Relaxed structures from a DFT study of these cases, among others:
- the reaction H(surface) + HBr(g) → Br(surface) + H2(g) on Ge(100)-(2×1), with one H on each dimer atom, after replacing 0.8 H per nm² by Br
- the reaction H(surface) + 1/2 Br2(g) → Br(surface) + 1/2 H2(g) on Ge(100)-(2×1), with one H on each dimer atom, after replacing 0.8 H per nm² by Br
- the removal of one surface atom as GeBr(g) on Ge(100)-(2×1), with one H on each dimer atom, after replacing 0.8 H per nm² by Br
- the removal of one surface atom as GeH(g) on Ge(100)-(2×1), with one H on each dimer atom
- the reaction H(surface) + HBr(g) → Br(surface) + H2(g) on Ge(100)-(2×1), with one H on each dimer atom, after replacing 1.6 H per nm² by Br
- the reaction H(surface) + 1/2 Br2(g) → Br(surface) + 1/2 H2(g) on Ge(100)-(2×1), with one H on each dimer atom, after replacing 1.6 H per nm² by Br
- the removal of one surface atom as GeBr(g) on Ge(100)-(2×1), with one H on each dimer atom, after replacing 1.6 H per nm² by Br
- the removal of one surface atom as GeBr2(g) on Ge(100)-(2×1), with one H on each dimer atom, after replacing 1.6 H per nm² by Br

They can include metastable forms and reference structures, such as a clean host or a free molecule. Learned potentials proposed many of the starting structures, and made any amorphous part.

The starting surface (56 Ge and 24 H atoms), relaxed in r2SCAN+rVV10 with the first 32 atoms held:
80
Lattice="11.3135 0 0 0 11.3135 0 0 0 30" pbc="T T F"
H 3.677 0.849 2.007
H 9.331 0.846 2
H 4.808 1.98 2.007
H 10.467 1.982 2
H 0.846 3.674 2
H 6.505 3.677 2.007
H 1.982 4.811 2
H 7.637 4.808 2.007
H 3.674 6.503 2
H 9.334 6.505 2.007
H 4.811 7.639 2
H 10.465 7.637 2.007
H 0.849 9.334 2.007
H 6.503 9.331 2
H 1.98 10.465 2.007
H 7.639 10.467 2
Ge 2.828 0 2.937
Ge 8.485 0 2.937
Ge 0 2.828 2.937
Ge 5.657 2.828 2.937
Ge 2.828 5.657 2.937
Ge 8.485 5.657 2.937
Ge 0 8.485 2.937
Ge 5.657 8.485 2.937
Ge 1.414 1.414 4.352
Ge 7.071 1.414 4.352
Ge 4.243 4.243 4.352
Ge 9.899 4.243 4.352
Ge 1.414 7.071 4.352
Ge 7.071 7.071 4.352
Ge 4.243 9.899 4.352
Ge 9.899 9.899 4.352
Ge 11.291 0.022 5.759
Ge 8.507 2.806 5.759
Ge 2.806 2.85 5.759
Ge 0.022 5.635 5.759
Ge 5.634 5.679 5.759
Ge 2.851 8.463 5.759
Ge 8.463 8.508 5.759
Ge 5.679 11.291 5.759
Ge 4.242 1.414 7.084
Ge 7.071 4.242 7.084
Ge 9.899 7.071 7.084
Ge 1.414 9.9 7.084
Ge 9.899 1.414 7.256
Ge 1.414 4.243 7.256
Ge 4.242 7.071 7.256
Ge 7.071 9.899 7.256
Ge 2.828 0 8.446
Ge 5.657 2.827 8.446
Ge 8.485 5.657 8.445
Ge 0 8.485 8.446
Ge 8.486 0 8.716
Ge 0 2.828 8.716
Ge 2.828 5.657 8.717
Ge 5.657 8.485 8.716
Ge 1.497 1.331 10.005
Ge 6.988 1.497 10.006
Ge 4.326 4.159 10.005
Ge 9.816 4.327 10.004
Ge 7.154 6.988 10.004
Ge 1.331 7.155 10.006
Ge 9.983 9.816 10.005
Ge 4.159 9.983 10.005
Ge 5.125 0.532 11.265
Ge 3.36 2.296 11.265
Ge 7.954 3.361 11.264
Ge 6.189 5.125 11.264
Ge 10.781 6.189 11.265
Ge 9.016 7.954 11.264
Ge 2.296 9.018 11.265
Ge 0.532 10.782 11.265
H 5.502 0.153 12.707
H 2.982 2.674 12.707
H 8.334 2.982 12.706
H 5.811 5.504 12.707
H 11.159 5.811 12.707
H 8.637 8.333 12.706
H 2.675 8.639 12.707
H 0.152 11.16 12.707

A gas (1 Ge and 1 H atoms, net moment 1 μB), relaxed in r2SCAN+rVV10:
2
pbc="F F F"
Ge 0 0.009 -0.796
H 0 -0.009 0.796

The surface at one coverage (1 Br, 56 Ge and 23 H atoms), relaxed in r2SCAN+rVV10 with the first 32 atoms held:
80
Lattice="11.3135 0 0 0 11.3135 0 0 0 30" pbc="T T F"
H 3.677 0.849 2.007
H 9.331 0.846 2
H 4.808 1.98 2.007
H 10.467 1.982 2
H 0.846 3.674 2
H 6.505 3.677 2.007
H 1.982 4.811 2
H 7.637 4.808 2.007
H 3.674 6.503 2
H 9.334 6.505 2.007
H 4.811 7.639 2
H 10.465 7.637 2.007
H 0.849 9.334 2.007
H 6.503 9.331 2
H 1.98 10.465 2.007
H 7.639 10.467 2
Ge 2.828 0 2.937
Ge 8.485 0 2.937
Ge 0 2.828 2.937
Ge 5.657 2.828 2.937
Ge 2.828 5.657 2.937
Ge 8.485 5.657 2.937
Ge 0 8.485 2.937
Ge 5.657 8.485 2.937
Ge 1.414 1.414 4.352
Ge 7.071 1.414 4.352
Ge 4.243 4.243 4.352
Ge 9.899 4.243 4.352
Ge 1.414 7.071 4.352
Ge 7.071 7.071 4.352
Ge 4.243 9.899 4.352
Ge 9.899 9.899 4.352
Ge 11.291 0.022 5.759
Ge 2.806 2.85 5.759
Ge 8.506 2.807 5.759
Ge 0.022 5.636 5.757
Ge 5.635 5.678 5.76
Ge 2.852 8.461 5.76
Ge 8.463 8.508 5.759
Ge 5.678 11.292 5.757
Ge 4.244 1.415 7.085
Ge 7.071 4.242 7.088
Ge 9.899 7.069 7.085
Ge 1.415 9.899 7.084
Ge 9.899 1.415 7.256
Ge 1.415 4.246 7.253
Ge 4.244 7.07 7.26
Ge 7.068 9.899 7.253
Ge 0.004 8.482 8.448
Ge 2.831 11.309 8.448
Ge 5.657 2.827 8.451
Ge 8.486 5.656 8.451
Ge 8.475 0.005 8.712
Ge 11.309 2.838 8.712
Ge 2.83 5.653 8.719
Ge 5.661 8.484 8.719
Ge 1.509 1.358 9.994
Ge 6.986 1.499 10.013
Ge 4.327 4.157 10.01
Ge 9.815 4.327 10.013
Ge 7.156 6.986 10.01
Ge 1.331 7.146 10.011
Ge 9.955 9.804 9.994
Ge 4.167 9.982 10.011
Ge 0.541 10.772 11.201
Ge 5.126 0.532 11.276
Ge 3.365 2.298 11.279
Ge 7.956 3.357 11.276
Ge 6.191 5.122 11.27
Ge 10.782 6.187 11.276
Ge 9.015 7.949 11.279
Ge 2.312 9.001 11.269
H 5.505 0.15 12.716
H 2.971 2.678 12.714
H 8.335 2.978 12.715
H 5.809 5.505 12.709
H 11.163 5.808 12.716
H 8.636 8.342 12.714
H 2.651 8.662 12.728
Br 11.255 0.059 13.39

A gas (1 Br and 1 Ge atoms, net moment 1 μB), relaxed in r2SCAN+rVV10:
2
pbc="F F F"
Ge 0 0.008 -1.159
Br 0 -0.008 1.159

The surface at one coverage (2 Br, 56 Ge and 22 H atoms), relaxed in r2SCAN+rVV10 with the first 32 atoms held:
80
Lattice="11.3135 0 0 0 11.3135 0 0 0 30" pbc="T T F"
H 3.677 0.849 2.007
H 9.331 0.846 2
H 4.808 1.98 2.007
H 10.467 1.982 2
H 0.846 3.674 2
H 6.505 3.677 2.007
H 1.982 4.811 2
H 7.637 4.808 2.007
H 3.674 6.503 2
H 9.334 6.505 2.007
H 4.811 7.639 2
H 10.465 7.637 2.007
H 0.849 9.334 2.007
H 6.503 9.331 2
H 1.98 10.465 2.007
H 7.639 10.467 2
Ge 2.828 0 2.937
Ge 8.485 0 2.937
Ge 0 2.828 2.937
Ge 5.657 2.828 2.937
Ge 2.828 5.657 2.937
Ge 8.485 5.657 2.937
Ge 0 8.485 2.937
Ge 5.657 8.485 2.937
Ge 1.414 1.414 4.352
Ge 7.071 1.414 4.352
Ge 4.243 4.243 4.352
Ge 9.899 4.243 4.352
Ge 1.414 7.071 4.352
Ge 7.071 7.071 4.352
Ge 4.243 9.899 4.352
Ge 9.899 9.899 4.352
Ge 11.291 0.022 5.761
Ge 8.508 2.806 5.76
Ge 2.806 2.85 5.76
Ge 0.021 5.636 5.755
Ge 5.635 5.679 5.761
Ge 2.851 8.463 5.76
Ge 8.463 8.507 5.76
Ge 5.677 11.293 5.755
Ge 4.244 1.413 7.085
Ge 7.071 4.242 7.087
Ge 9.9 7.07 7.085
Ge 1.415 9.899 7.087
Ge 1.411 4.245 7.25
Ge 7.068 9.902 7.25
Ge 9.899 1.414 7.26
Ge 4.243 7.071 7.26
Ge 5.661 2.824 8.451
Ge 8.489 5.652 8.451
Ge 0.004 8.481 8.451
Ge 2.833 11.309 8.451
Ge 8.476 0.001 8.715
Ge 11.312 2.837 8.715
Ge 2.819 5.658 8.715
Ge 5.656 8.494 8.715
Ge 1.511 1.357 9.998
Ge 6.986 1.492 10.018
Ge 4.3 4.145 9.998
Ge 9.822 4.327 10.018
Ge 7.168 7.013 9.998
Ge 1.329 7.148 10.018
Ge 9.957 9.802 9.998
Ge 4.165 9.984 10.018
Ge 6.2 5.114 11.205
Ge 0.543 10.77 11.205
Ge 5.126 0.531 11.287
Ge 3.362 2.295 11.292
Ge 7.971 3.342 11.279
Ge 10.782 6.188 11.287
Ge 9.019 7.951 11.292
Ge 2.315 8.999 11.279
H 5.508 0.149 12.724
H 2.968 2.689 12.721
H 8.311 3.003 12.736
H 11.164 5.806 12.724
H 8.624 8.346 12.721
H 2.654 8.659 12.736
Br 11.246 0.067 13.385
Br 5.59 5.723 13.385

The surface at one coverage (4 Br, 56 Ge and 20 H atoms), relaxed in r2SCAN+rVV10 with the first 32 atoms held:
80
Lattice="11.3135 0 0 0 11.3135 0 0 0 30" pbc="T T F"
H 3.677 0.849 2.007
H 9.331 0.846 2
H 4.808 1.98 2.007
H 10.467 1.982 2
H 0.846 3.674 2
H 6.505 3.677 2.007
H 1.982 4.811 2
H 7.637 4.808 2.007
H 3.674 6.503 2
H 9.334 6.505 2.007
H 4.811 7.639 2
H 10.465 7.637 2.007
H 0.849 9.334 2.007
H 6.503 9.331 2
H 1.98 10.465 2.007
H 7.639 10.467 2
Ge 2.828 0 2.937
Ge 8.485 0 2.937
Ge 0 2.828 2.937
Ge 5.657 2.828 2.937
Ge 2.828 5.657 2.937
Ge 8.485 5.657 2.937
Ge 0 8.485 2.937
Ge 5.657 8.485 2.937
Ge 1.414 1.414 4.352
Ge 7.071 1.414 4.352
Ge 4.243 4.243 4.352
Ge 9.899 4.243 4.352
Ge 1.414 7.071 4.352
Ge 7.071 7.071 4.352
Ge 4.243 9.899 4.352
Ge 9.899 9.899 4.352
Ge 11.292 0.021 5.754
Ge 8.507 2.807 5.759
Ge 2.806 2.851 5.759
Ge 0.021 5.636 5.754
Ge 5.636 5.678 5.754
Ge 2.85 8.463 5.759
Ge 8.463 8.507 5.759
Ge 5.678 11.293 5.754
Ge 4.244 1.414 7.081
Ge 7.07 4.245 7.08
Ge 9.901 7.07 7.081
Ge 1.413 9.901 7.08
Ge 9.902 1.412 7.249
Ge 1.412 4.246 7.249
Ge 4.246 7.069 7.249
Ge 7.069 9.903 7.249
Ge 2.828 0.002 8.444
Ge 5.657 2.83 8.444
Ge 8.485 5.658 8.444
Ge 0 8.487 8.444
Ge 8.485 0.001 8.704
Ge 0 2.829 8.704
Ge 2.828 5.658 8.704
Ge 5.657 8.486 8.704
Ge 1.507 1.357 9.997
Ge 7.013 1.509 9.996
Ge 4.302 4.152 9.997
Ge 9.807 4.303 9.996
Ge 7.164 7.014 9.997
Ge 1.356 7.165 9.996
Ge 9.958 9.809 9.997
Ge 4.151 9.96 9.996
Ge 5.116 0.544 11.209
Ge 6.198 5.117 11.21
Ge 10.773 6.2 11.209
Ge 0.541 10.774 11.21
Ge 3.344 2.314 11.292
Ge 7.97 3.346 11.291
Ge 9.001 7.971 11.292
Ge 2.313 9.003 11.291
H 2.987 2.672 12.737
H 8.328 2.989 12.736
H 8.644 8.329 12.737
H 2.671 8.645 12.736
Br 11.235 0.08 13.37
Br 0.083 5.579 13.367
Br 5.579 5.737 13.37
Br 5.74 11.235 13.368

The surface at one coverage (6 Br, 56 Ge and 18 H atoms), relaxed in r2SCAN+rVV10 with the first 32 atoms held:
80
Lattice="11.3135 0 0 0 11.3135 0 0 0 30" pbc="T T F"
H 3.677 0.849 2.007
H 9.331 0.846 2
H 4.808 1.98 2.007
H 10.467 1.982 2
H 0.846 3.674 2
H 6.505 3.677 2.007
H 1.982 4.811 2
H 7.637 4.808 2.007
H 3.674 6.503 2
H 9.334 6.505 2.007
H 4.811 7.639 2
H 10.465 7.637 2.007
H 0.849 9.334 2.007
H 6.503 9.331 2
H 1.98 10.465 2.007
H 7.639 10.467 2
Ge 2.828 0 2.937
Ge 8.485 0 2.937
Ge 0 2.828 2.937
Ge 5.657 2.828 2.937
Ge 2.828 5.657 2.937
Ge 8.485 5.657 2.937
Ge 0 8.485 2.937
Ge 5.657 8.485 2.937
Ge 1.414 1.414 4.352
Ge 7.071 1.414 4.352
Ge 4.243 4.243 4.352
Ge 9.899 4.243 4.352
Ge 1.414 7.071 4.352
Ge 7.071 7.071 4.352
Ge 4.243 9.899 4.352
Ge 9.899 9.899 4.352
Ge 11.292 0.021 5.759
Ge 2.809 2.846 5.757
Ge 8.507 2.805 5.753
Ge 0.021 5.636 5.757
Ge 5.635 5.678 5.757
Ge 2.847 8.468 5.757
Ge 8.463 8.509 5.753
Ge 5.678 11.292 5.759
Ge 4.245 1.414 7.09
Ge 7.075 4.24 7.077
Ge 9.896 7.075 7.077
Ge 1.412 9.901 7.09
Ge 9.897 1.413 7.248
Ge 1.415 4.238 7.243
Ge 4.242 7.077 7.243
Ge 7.074 9.902 7.248
Ge 5.665 2.83 8.45
Ge 8.485 5.658 8.437
Ge 2.828 0.002 8.461
Ge 11.305 8.487 8.45
Ge 8.485 0.001 8.713
Ge 11.302 2.833 8.699
Ge 2.828 5.658 8.687
Ge 5.668 8.483 8.699
Ge 1.47 1.349 10.004
Ge 7.006 1.494 10.016
Ge 4.337 4.2 9.979
Ge 9.834 4.338 9.99
Ge 7.137 6.979 9.991
Ge 1.321 7.117 9.979
Ge 9.965 9.823 10.017
Ge 4.187 9.968 10.003
Ge 3.345 2.344 11.219
Ge 7.943 3.405 11.237
Ge 9.028 7.911 11.238
Ge 2.312 8.974 11.22
Ge 5.117 0.547 11.259
Ge 6.16 5.159 11.288
Ge 10.811 6.158 11.287
Ge 0.54 10.771 11.26
H 5.791 5.523 12.726
H 11.18 5.793 12.726
Br 5.643 0.033 13.446
Br 8.59 2.927 13.411
Br 2.797 3.035 13.361
Br 2.864 8.281 13.36
Br 8.384 8.389 13.413
Br 0.019 11.284 13.448

The surface at one coverage (8 Br, 56 Ge and 16 H atoms), relaxed in r2SCAN+rVV10 with the first 32 atoms held:
80
Lattice="11.3135 0 0 0 11.3135 0 0 0 30" pbc="T T F"
H 3.677 0.849 2.007
H 9.331 0.846 2
H 4.808 1.98 2.007
H 10.467 1.982 2
H 0.846 3.674 2
H 6.505 3.677 2.007
H 1.982 4.811 2
H 7.637 4.808 2.007
H 3.674 6.503 2
H 9.334 6.505 2.007
H 4.811 7.639 2
H 10.465 7.637 2.007
H 0.849 9.334 2.007
H 6.503 9.331 2
H 1.98 10.465 2.007
H 7.639 10.467 2
Ge 2.828 0 2.937
Ge 8.485 0 2.937
Ge 0 2.828 2.937
Ge 5.657 2.828 2.937
Ge 2.828 5.657 2.937
Ge 8.485 5.657 2.937
Ge 0 8.485 2.937
Ge 5.657 8.485 2.937
Ge 1.414 1.414 4.352
Ge 7.071 1.414 4.352
Ge 4.243 4.243 4.352
Ge 9.899 4.243 4.352
Ge 1.414 7.071 4.352
Ge 7.071 7.071 4.352
Ge 4.243 9.899 4.352
Ge 9.899 9.899 4.352
Ge 11.293 0.02 5.757
Ge 2.808 2.849 5.757
Ge 8.505 2.809 5.757
Ge 0.02 5.637 5.757
Ge 5.637 5.677 5.757
Ge 2.848 8.465 5.757
Ge 8.465 8.505 5.757
Ge 5.677 11.294 5.757
Ge 4.243 1.415 7.087
Ge 7.071 4.243 7.087
Ge 9.9 7.072 7.087
Ge 1.415 9.9 7.087
Ge 9.9 1.415 7.243
Ge 1.415 4.243 7.243
Ge 4.243 7.072 7.243
Ge 7.071 9.9 7.243
Ge 2.828 0.002 8.456
Ge 5.657 2.83 8.456
Ge 8.485 5.658 8.456
Ge 0 8.487 8.456
Ge 8.485 0.001 8.695
Ge 0 2.829 8.695
Ge 2.828 5.658 8.695
Ge 5.657 8.486 8.695
Ge 1.479 1.35 9.999
Ge 7.006 1.48 9.999
Ge 4.307 4.179 9.999
Ge 9.834 4.309 9.999
Ge 7.136 7.007 9.999
Ge 1.349 7.137 9.999
Ge 9.964 9.835 9.999
Ge 4.178 9.965 9.999
Ge 5.133 0.525 11.252
Ge 3.352 2.306 11.252
Ge 7.961 3.353 11.252
Ge 6.18 5.134 11.252
Ge 10.79 6.182 11.252
Ge 9.008 7.963 11.252
Ge 2.305 9.01 11.252
Ge 0.523 10.791 11.252
Br 11.298 0.021 13.423
Br 2.812 2.849 13.423
Br 8.505 2.811 13.421
Br 0.02 5.639 13.421
Br 5.641 5.677 13.423
Br 2.849 8.468 13.421
Br 8.469 8.505 13.423
Br 5.677 11.296 13.421
